At the r2SCAN level, trigonal Mg₂NCl (P3m1) shows a V/N of 14.3 Å3/atom.
At the PBE level, ErHg (Pm-3m) shows a density ρ of 12.16 g/cm3, a decomposition energy (negative if stable) of -198 meV per atom and a total DOS at the Fermi energy of 0.81 per eV per atom.
At the r2SCAN+rVV10 level, hexagonal Li₄NbS₂Cl₃ (P6₃/mmc) shows a total magnetic moment per atom of 0.00 μ_B/atom.
According to PBE, TbTaB4 (P6/mmm) has a G-modulus of 212 GPa and an elastic modulus (E) of 485 GPa.
According to r2SCAN, GdMn2PN (Cmcm) has a V/N of 14.1 Å3/atom.
According to rev-vdW-DF2, trigonal mercury chloride HgCl₂ (P3̄m1) has an E_f of -0.70 eV atom⁻¹. In experiments on HgCl2 (orthorhombic, Pnma), the formation enthalpy is -224.3 kJ/mol.
At the r2SCAN level, SrRhF7 (P-1) shows a total magnetic moment per atom of 0.00 μ_B/atom.
At the DD-r2SCANH with spin-orbit coupling level, rhombohedral cesium mercury zinc fluoride Cs₂HgZnF₆ (R3̄m) shows a computed bandgap of 6.86 eV.
At the r2SCAN level, monoclinic barium titanium sulfide BaTiS₃ (P2₁) shows a density ρ of 4.00 g/cm3, a decomposition energy (negative if stable) of -12 meV per atom and a cohesion energy of 5.06 eV atom⁻¹.
At the r2SCAN level, orthorhombic CsZnSbTeSe₂ (Cmc2₁) shows a density ρ of 5.09 g/cm3, a decomposition energy (negative if stable) of 28 meV per atom and a cohesion energy of 2.76 eV atom⁻¹.
According to r2SCAN, orthorhombic strontium platinum oxide SrPtO₃ (Cmcm) has a total magnetic moment per atom of 0.00 μ_B/atom.
According to r2SCANh, tetragonal cesium niobium nitride CsNbN₂ (I4̄2d) has a total magnetic moment per atom of 0.00 μ_B/atom.
At the PBE level, orthorhombic intermetallic LaIrIn₂ (Cmcm) shows a bulk elastic modulus of 83 GPa.
At the G0W0@r2SCAN level, monoclinic cesium gold nitride Cs₃Au₂N₃ (C2/m) (start: r²SCAN) shows a lowest direct QP gap from one-shot GW starting from r2SCAN of 3.77 eV and a minimum direct gap minus fundamental gap from G0W0 on top of r2SCAN of 0.56 eV.
At the r2SCAN+U level, monoclinic sodium copper iron oxide Na₂CuFeO₄ (P2₁/m) shows a total magnetic moment per atom of 0.00 μ_B/atom.
According to r2SCAN, tetragonal intermetallic Sc₄Ru₃Cu₄Zn₇ (P4/mmm) (spin polarization neglected) has a V/N of 14.9 Å3/atom.
According to r2SCAN+rVV10, SbTeI (C2/m) has a computed Eg (direct) of 1.31 eV.
According to r2SCAN, tetragonal scandium neptunium fluoride ScNpF₈ (P422) has a density ρ of 6.15 g/cm3, a decomposition energy (negative if stable) of 92 meV per atom and a cohesion energy of 5.31 eV atom⁻¹.
According to r2SCAN+rVV10, orthorhombic cesium manganese iron telluride CsMnFeTe₃ (C222₁) has a largest local moment of 3.96 μ_B, a net magnetization of 0.00 T and an energy gain of the FM state over the most stable alternative spin configuration of -364.4 meV per magnetic atom.
According to r2SCAN+rVV10, CdTe (Pm-3n) has a bulk elastic modulus of 33 GPa. As measured, CdTe (F-43m) has a bulk modulus of 43.7 GPa.
At the r2SCAN level, orthorhombic barium germanide Ba₂Ge (Pnma) shows a density ρ of 4.92 g/cm3, a decomposition energy (negative if stable) of -67 meV per atom and a cohesion energy of 3.29 eV atom⁻¹.
According to r2SCAN, AmRu2P2 (I4/mmm) has a density ρ of 9.93 g/cm3, a decomposition energy (negative if stable) of -118 meV per atom, a cohesion energy of 5.35 eV atom⁻¹ and a total DOS at the Fermi energy of 0.46 per eV per atom.
At the r2SCAN level, rhombohedral K₂Mg(CO₃)₂ (R3̄m) shows a V/N of 12.0 Å3/atom.
According to r2SCAN+rVV10, Ag3SCl (R3) has a V/N of 21.1 Å3/atom.
At the r2SCAN level, tetragonal palladium fluoride PdF₄ (I4₁md) shows an E_f of -1.36 eV atom⁻¹.
According to r2SCAN, rhombohedral Ni₂InSbO₆ (R3) has a total magnetic moment per atom of 0.00 μ_B/atom.
At the r2SCAN+rVV10 level, rhombohedral sodium lanthanum bromide Na₃LaBr₆ (R3) shows a density ρ of 3.63 g/cm3, a decomposition energy (negative if stable) of 49 meV per atom and a cohesion energy of 3.60 eV atom⁻¹.
At the r2SCAN level, tetragonal lead bismuth oxide Pb₂BiO₆ (P4₂/mnm) shows a total magnetic moment per atom of 0.00 μ_B/atom.
According to r2SCAN+rVV10, cubic In₂TeCl₆ (Fm3̄m) has a V/N of 27.8 Å3/atom.
At the r2SCAN level, TlWSe2Cl (Pca21) shows a total magnetic moment per atom of 0.00 μ_B/atom.
At the r2SCAN level, cubic intermetallic Sc₅Mg₃Rh₂Cd₂ (F4̄3m) (spin polarization neglected) shows a V/N of 21.2 Å3/atom.
At the r2SCAN level, Li2AuF5 (I4/m) shows a total magnetic moment per atom of 0.00 μ_B/atom.